Calculated properties

MgSc2SiO6 (space group P21/c) by DFT (r2SCAN) => average volume per atom 9.4 A^3/atom
NaZn3GaTeSe4 (space group P212121) by r²SCAN+rVV10 => formation energy from the elements -0.79 eV atom⁻¹
mercury zinc sulfide HgZn3S4 (space group P63mc) by r²SCAN+rVV10 => formation energy from the elements -0.77 eV atom⁻¹
Y3NiSb3 (space group P4/nmm) by DFT (PBEsol) => magnetic moment per atom 0.00 μB per atom
silver indium telluride AgInTe2 (space group I-42d) by HSE06+D3 => calculated smallest direct gap 1.12 eV, calculated band gap including spin-orbit coupling 0.88 eV, theoretical density 6.14 g/cc, signed distance to the hull of all other phases (positive above) -11 meV atom⁻¹; vs expt.: smallest direct gap 1.12 eV (300 K, absorption), band gap 0.99 eV (300 K, indirect, absorption), density 6.12 g/cm³ (chalcopyrite, X-ray)
potassium lithium silicide K3LiSi4 (space group P213) by hybrid DFT (HSE06) => calculated smallest direct gap 2.26 eV, theoretical density 1.66 g/cc
calcium terbium gold arsenide Ca2TbAu2As2 (space group R-3m) by DFT (r2SCAN) => theoretical density 7.20 g/cc, signed distance to the hull of all other phases (positive above) 163 meV atom⁻¹, total density of states (TDOS) at E_F 0.31 per eV per atom
CoHPO3·H2O (space group P1) by r²SCAN+U+rVV10 => incompressibility 24 GPa
hafnium niobium germanide Hf2Nb3Ge4 (space group Pnma) by DFT (r2SCAN) => incompressibility 169 GPa
rhombohedral Tm2(CN2)3 by DD-RSH-CAM (remark: 4f levels left out) => calculated energy band gap 6.86 eV
magnesium molybdenum oxide Mg4Mo6O15 (space group Fmm2) by hybrid DFT (HSE06) => calculated energy band gap 2.63 eV
ZnNi12O6(OH)10F4 (space group C2/m) by r²SCAN+U (remark: the magnetic order is undecided) => highest magnetic moment on any atom 1.70 μB, saturation magnetisation μ_0M_s 0.25 T, ferromagnetic stabilization energy relative to the lowest competing magnetic order -52 meV per magnetic atom